Crystal	Symmetry	Case	Method	Remark	Direction-averaged in-plane stress σip (positive for tension) [GPa]
Sc₃AlN₄	Pm, No. 6	(010) plane strained biaxially by -3%, remaining dimensions unchanged	DFT (PBE)	-	-11.11
Ge₃Si₃N₈	P6̄, No. 174	(0001) plane strained biaxially by +3%, remaining dimensions unchanged	DFT (PBEsol)	-	13.83
GaInO₃	R3c, No. 161	(0001) plane strained biaxially by +3%, remaining dimensions unchanged	DFT (PBE)	-	11.15
LaLuTa₂O₈	C2, No. 5	(001) plane strained biaxially by +2%, remaining dimensions unchanged	DFT (PBE)	-	5.125
MgCd₄Te₅	Imm2, No. 44	(010) plane strained biaxially by +3.6%, remaining dimensions unchanged	DFT (PBE)	-	2.480
ReMoO₆	Cmmm, No. 65	-0.75% isotropic strain within the (100) plane	DFT (PBE)	-	-3.534
NiSi₂	Fm3̄m, No. 225	-1.6% isotropic strain within the (110) plane	DFT (LDA)	doubtful	-4.286
BiCoO3	R3c	+2% biaxial strain in the (0001) plane, other dimensions held	DFT (PBEsol)	-	8.179
Pt2NCl	P-4m2	-1.6% biaxial strain in the (001) plane	DFT (PBEsol)	-	-2.640
Sr₂IrVO₆	I4/m, No. 87	+3% isotropic strain within the (110) plane	DFT (r2SCAN)	-	9.305
GeSiO₄	P2₁, No. 4	(001) plane strained biaxially by +3%, remaining dimensions unchanged	DFT (LDA)	-	1.245
AgCu₂Sn	Amm2, No. 38	-0.75% isotropic strain within the (100) plane	DFT (PBEsol)	doubtful	-1.030
WO₃	Cmcm, No. 63	+2.4% isotropic strain within the (010) plane	DFT (PBE)	-	7.458
HgZnSn₂O₆	R3, No. 146	+2.4% isotropic strain within the (0001) plane	DFT (PBE)	-	6.689
ScInN₂	R3̄m, No. 166	+2.4% isotropic strain within the (0001) plane	DFT (PBEsol)	-	9.635
HfO₂	P4₂/nmc, No. 137	-1.2% isotropic strain within the (001) plane	DFT (PBEsol)	-	-7.613
HfZrO₄	P2₁, No. 4	+2.4% isotropic strain within the (001) plane	DFT (PBEsol)	-	10.23
Mo₄STe₇	Cm, No. 8	(001) plane strained biaxially by +2%, remaining dimensions unchanged	rev-vdW-DF2	-	1.763
ScInO3	R3c	-2.4% biaxial strain in the (0001) plane	DFT (PBEsol)	-	-8.135
tetragonal SrHfO3	I4/mcm	-2.4% biaxial strain in the (001) plane, other dimensions held	DFT (PBE)	-	-9.156
AuSn₂Sb₂	Aea2, No. 41	(001) plane strained biaxially by +2%, remaining dimensions unchanged	DFT (PBEsol)	-	2.516
brookite TiO₂	Pbca, No. 61	+2.4% isotropic strain within the (001) plane	DFT (PBEsol)	-	7.253
W₃MoO₁₂	I4mm, No. 107	(001) plane strained biaxially by +1%, remaining dimensions unchanged	DFT (PBEsol)	-	5.171
IrCu₂	I4/mmm, No. 139	-1% isotropic strain within the (110) plane	DFT (PBEsol)	doubtful	-2.841
4H-ZnS	P6₃mc, No. 186	(0001) plane strained biaxially by -4.5%, remaining dimensions unchanged	revPBE+D3(BJ)	doubtful	-10.09
KZnP	P63/mmc	+1% biaxial strain in the (0001) plane	DFT (PBE)	-	1.369
Sn₂GeTe₃	P3̄m1, No. 164	-2% isotropic strain within the (0001) plane	DFT (PBEsol)	-	-1.496
Sn2Ge2SeSTe2	Pm	-1.5% biaxial strain in the (001) plane	rev-vdW-DF2	-	-1.210
In2NAs	Pmn21	+3.6% biaxial strain in the (001) plane, other dimensions held	PW91	-	5.116
Ge7Sn	P3m1	+3% biaxial strain in the (0001) plane	DFT (PBE)	-	3.527
In₃GaO₆	R3, No. 146	+2% isotropic strain within the (0001) plane	DFT (PBEsol)	-	6.584
Te₁₁Se	C2, No. 5	+2% isotropic strain within the (001) plane	DFT (PBEsol)	-	1.248